Calculated properties

At the r2SCAN meta-GGA level, KGaO2 [I-42d] shows a formation energy of -2.06 eV per atom.
According to r²SCAN+SOC, ordered AgIn0.5Al0.5SSe [P1] (remark: doubtful: it includes the strain energy of another functional's geometry) has a formation energy of -0.70 eV per atom.
According to rVV10, HfSeTe [C2/m] has a formation energy of -1.01 eV per atom.
According to revTPSS, B2 VRu [Pm-3m] has a formation energy of -0.24 eV per atom.
According to MS-PBEl, TaPt3 [P4/mmm] has a formation energy of -0.47 eV per atom.
At the DFT (PBEsol) level, BaAl4GeSi2 [P4/mmm] shows a formation energy of -0.12 eV per atom.
According to PET-OMat-S (machine-learned potential), NbV5 [Cmmm] has a formation energy of 0.04 eV per atom.
At the HSE06 hybrid DFT level, B5N3As2 [Imm2] (remark: doubtful: it includes the strain energy of another functional's geometry) shows a formation energy of -0.23 eV per atom.
According to r2SCAN meta-GGA, ordered Ge0.75Sn0.25 [P-3m1] has a formation energy of 0.06 eV per atom.
According to r2SCAN meta-GGA, ordered BeZnTe0.5Se1.5 [C2] has a formation energy of -0.77 eV per atom.
At the SevenNet-0 (machine-learned potential) level, ZrPt5 [Cmmm] shows a formation energy of -0.67 eV per atom.
According to DFT (PBEsol), SnPtSe4 [Imma] has a formation energy of -0.38 eV per atom.
At the r2SCAN meta-GGA level, ordered Sn0.25Si0.5Ge0.25 [Cm] shows a formation energy of 0.10 eV per atom.
At the HSE06 hybrid DFT level, W5MoN6 [P-62m] (remark: doubtful: it includes the strain energy of another functional's geometry) shows a formation energy of -0.10 eV per atom.
At the PET-OMat-S+D3(BJ) (machine-learned potential) level, In2Ga3AsBi4 [R3m] shows a formation energy of 0.06 eV per atom.
According to DFT (PBEsol), AgCu5 [P-62m] has a formation energy of 0.07 eV per atom.